formula, system, functional, remark, result
SiCl4 on Si-terminated tetragonal MoSi2(112) with 5.6 preadsorbed I atoms per nm², cell cross-section 1.24 nm^2, rev-vdW-DF2, the surface itself rearranges, longest Cl-Si bond length within the adsorbate 2.04 Å
SiCl4 adsorbed on Si-terminated IrSi(011) (axes b < a < c) precovered with 7.6 Si per nm², cell cross-section 1.57 nm^2, rev-vdW-DF2, -, longest Cl-Si bond length within the adsorbate 2.04 Å
SiCl4 on Si-terminated NbSi2(10-12) with 5.2 I atoms per nm² preadsorbed, cell cross-section 1.53 nm^2, rev-vdW-DF2, -, longest Cl-Si bond length within the adsorbate 2.04 Å
SiHCl3 adsorbed on Si-terminated CoSi2(111) precovered with 4.0 (Cp) per nm², cell cross-section 1.49 nm^2, rev-vdW-DF2, the layer has a lower arrangement that the search missed, longest Cl-Si bond length within the adsorbate 2.06 Å; Si-H bond length within the adsorbate 1.47 Å